r²SCAN predicts that the (010) face of monoclinic Co1 Fe3 Ni1 Pd1 (space group Cm) (7.2 Å thick film) (remark: doubtful: it includes the strain energy of another functional's geometry) has a surface energy per unit area of 2.26 J m-2. PET-OMat-S (machine-learned potential) gives the (110) surface of L10 NiFe (space group P4/mmm) (3.5 Å film) a surface energy per unit area of 2.45 J m-2. PET-OMAD-S (machine-learned potential) gives the (100) face of monoclinic ordered Ta0.8Nb0.2C (space group C2/m) (13.7 Å thick film) a surface energy per unit area of 3.68 J m-2. PET-MAD-S 1.6 (machine-learned potential) predicts that the (11-20) surface of InGaNAs (space group R3m) (5.7 Å film) has a surface energy per unit area of 0.80 J m-2. LDA gives the (100) surface of Hf2Al3 (space group Fdd2) (7.1 Å film) (remark: doubtful: it includes the strain energy of another functional's geometry) a surface energy per unit area of 2.11 J m-2. PBE gives the (11-20) face of trigonal ordered Ge1.5Si1.5C (space group P3m1) (8.4 Å thick film) (remark: doubtful: it includes the strain energy of another functional's geometry) a surface energy per unit area of 0.31 J m-2. PBEsol gives the (010) face of monoclinic Sb2 Se1 Sn2 Te4 (space group Cm) (12.2 Å thick film) a surface energy per unit area of 0.23 J m-2. EAM (force field) gives the (110) face of Al (17.0 Å thick film) a surface energy per unit area of 1.01 J m-2. Experimentally, Al (fcc, Fm-3m) has a mean surface energy of 1.169 J/m² (polycrystal, ultrasonic measurement). PET-OMat-S (machine-learned potential) gives the (110) face of cubic Ag1 Li2 Pd1 (space group Fm-3m) (4.2 Å thick film) a surface energy per unit area of 0.71 J m-2. PBE gives the (111) surface of K (space group Im-3m) (10.6 Å film) a surface energy per unit area of 0.14 J m-2. Experimentally, K (bcc, Im-3m) has a mean surface energy of 0.149 J/m². r²SCAN predicts that the (010) face of monoclinic Bi1 Sb1 (space group P2_1/m) (11.2 Å thick film) (remark: doubtful: it includes the strain energy of another functional's geometry) has a surface energy per unit area of 0.42 J m-2. PET-OMAD-S (machine-learned potential) gives the (010) face of monoclinic ordered Sc0.5Al0.5N (space group C2/m) (6.0 Å thick film) a surface energy per unit area of 2.67 J m-2.